Simulation summary

Al2B3As3Sb2 (Imm2), at 16 GPa / PBEsol / lattice constant a 3.350 Å / lattice constant b 3.605 Å / lattice constant c 27.06 Å / density 5.635 g/cm³ / mean distance to the nearest neighbour 2.111 Å
orthorhombic GeSi5 (No. 36) / r²SCAN / lattice constant a 3.855 Å / lattice constant b 10.77 Å / lattice constant c 12.73 Å / density 2.676 g/cm³ / mean distance to the nearest neighbour 2.354 Å
monoclinic Cs2KCo3Se6 (No. 12), ε_biax = -1.2% in the (100) plane / HSE06 / lattice constant a 6.464 Å / lattice constant b 10.99 Å / lattice constant c 7.896 Å / density 5.851 g/cm³ / mean distance to the nearest neighbour 2.658 Å / shortest distance from Se to its first shell of neighbours 2.421 Å
trigonal Zn2SCl2 (No. 164) / HSE06+D3 / lattice constant a 3.562 Å / lattice constant c 8.816 Å / density 4.006 g/cm³ / mean distance to the nearest neighbour 2.477 Å
K2CuIrH6 (P-3m1) / HSE06 / lattice constant a 5.733 Å / lattice constant c 4.993 Å / density 3.972 g/cm³ / mean distance to the nearest neighbour 1.955 Å
trigonal Ca3Cd2Cu2As4 (No. 164), ε_biax = -1.5% in the (11-20) plane / r²SCAN / lattice constant a 4.224 Å / lattice constant c 14.92 Å / density 5.498 g/cm³ / mean distance to the nearest neighbour 2.664 Å / shortest distance from Cd to its first shell of neighbours 2.638 Å / longest distance from Cd to its first shell of neighbours 3.103 Å
Ca2VAsO7 (Cm), -0.5% uniaxial strain along [100] / r²SCAN / lattice constant a 7.124 Å / lattice constant b 9.298 Å / lattice constant c 4.936 Å / density 3.303 g/cm³ / mean distance to the nearest neighbour 1.802 Å / shortest distance from V to its first shell of neighbours 1.687 Å
tetragonal La2O2ClI (No. 99) / r²SCAN / lattice constant a 4.125 Å / lattice constant c 8.165 Å / density 5.644 g/cm³ / mean distance to the nearest neighbour 2.699 Å
tetragonal KNaCdTe2 (No. 119) / r²SCAN / lattice constant a 4.705 Å / lattice constant c 15.37 Å / density 4.193 g/cm³ / mean distance to the nearest neighbour 3.145 Å / mean distance from K to its 8 nearest neighbours 3.912 Å
orthorhombic CsAlSeS (No. 40), uniaxial strain ε = +0.5% along [001] / r²SCAN / lattice constant a 5.947 Å / lattice constant b 12.77 Å / lattice constant c 7.712 Å / density 3.073 g/cm³ / mean distance to the nearest neighbour 2.631 Å / shortest distance from Cs to its first shell of neighbours 3.619 Å
RbLi2YCl6 (R-3), at 4 GPa / r²SCAN / lattice constant a 6.288 Å / lattice constant c 21.73 Å / density 2.685 g/cm³ / mean distance to the nearest neighbour 2.520 Å / shortest distance from Rb to its first shell of neighbours 3.053 Å / longest distance from Rb to its first shell of neighbours 3.053 Å
tetragonal Sr5SSe4 (No. 139), at 3 GPa / r²SCAN / lattice constant a 4.323 Å / lattice constant c 30.54 Å / density 4.574 g/cm³ / mean distance to the nearest neighbour 3.029 Å / shortest distance from S to its first shell of neighbours 2.988 Å / longest distance from S to its first shell of neighbours 3.057 Å
Y3Co2Ga (P4/mmm), -1.5% biaxial strain in the (001) plane / r²SCAN / lattice constant a 3.399 Å / lattice constant c 10.61 Å / density 6.157 g/cm³ / mean distance to the nearest neighbour 2.942 Å / shortest distance from Y to its first shell of neighbours 2.899 Å / longest distance from Y to its first shell of neighbours 3.399 Å
tetragonal MgPtPd2 (No. 123) / r²SCAN / lattice constant a 3.952 Å / lattice constant c 3.889 Å / density 11.82 g/cm³ / mean distance to the nearest neighbour 2.772 Å / shortest distance from Pt to its first shell of neighbours 2.772 Å / longest distance from Pt to its first shell of neighbours 2.794 Å
rhombohedral In2Ga3As4Sb (No. 160), ε_biax = +1% in the (0001) plane / r²SCAN / lattice constant a 4.235 Å / lattice constant c 51.55 Å / density 5.353 g/cm³ / mean distance to the nearest neighbour 2.546 Å / shortest distance from Sb to its first shell of neighbours 2.653 Å / longest distance from Sb to its first shell of neighbours 2.732 Å
tetragonal MgIn2Se4 (No. 82) / r²SCAN / lattice constant a 5.888 Å / lattice constant c 11.66 Å / density 4.683 g/cm³ / mean distance to the nearest neighbour 2.593 Å / mean distance from Se to its 3 nearest neighbours 2.599 Å